Simulation summary

| formula | symmetry | system | functional | calculated Eg [eV] |
|---|---|---|---|---|
| LaKSe2 | R-3m, no. 166 | fixed RbLaSe2 cell | DFT-PBEsol | 2.21 |